Calculations on an S atom (in FS; bonded to F, and to Si of the surface) of reacted SF4 (split into FS (on Si) and 3 × F (on Si)) on p(2×2) asymmetric-dimer reconstruction of clean Si(100) (areal coverage of 0.85 per square nanometer) with PBEsol ΔSCF on r2SCAN+rVV10 geometries (remark: not checked against measurements; other products may be lower; less sure, as electrons probably drifted into a level that the hole pulls down) yield a core-level S 2p3/2 binding-energy shift (relative to S bonded to 4 F in gaseous SF4) of -9.03 eV.
With PBEsol ΔSCF on r2SCAN+rVV10 geometries, we obtain for an S atom (in F3S, which has no bond to the surface; bonded to 3 F) of reacted SF6 (split into F3S (with no bond to the surface) and 3 × F (on Ru)) on Ru(0001), with a quarter layer of O in hcp hollows (2×2) (coverage 0.99 per nm²) (remark: not checked against measurements; other products may be lower; a charge-transfer final state, so the main line may lie higher) a core-level S 2p3/2 binding-energy shift (relative to S bonded to 6 F in gaseous SF6, after adding the adsorbate-free surface's work function) of -6.12 eV.